Computed values

WCdN₂ (P6₃/mmc, no. 194), at the lattice parameters of ZnWN₂
functional: TASK
reciprocal of the direction-averaged inverse hole effective mass: 0.692 m_0